DFT results

Q: What does PET-OMat-S (machine-learned potential) give for triclinic Mg6FePd5In2 [P1] (close pair)?
A: The pair binding energy (negative = bound) is -0.120 eV.

Q: What does DFT-HSE06 give for a neutral Al-on-Zr antisite defect in hexagonal Zr2TiAl3 [P63/mmc] (36-atom cell, from the pure elements) (remark: doubtful: it includes the strain energy of another functional's geometry)?
A: The E_form is 0.94 eV.

Task: estimate the optB86b-vdW+SOC result for tetragonal MnFe2ZnN [P4/mmm].
Answer: magnetic moment 1.16 μB per atom

Task: estimate the DFT-HSE06 result for triclinic TlPb11Sn4S8Se8 [P-1].
Answer: theoretical largest energy gap near the Fermi level 0.492 eV and theoretical energy gap between occupied and unoccupied states 0.000 eV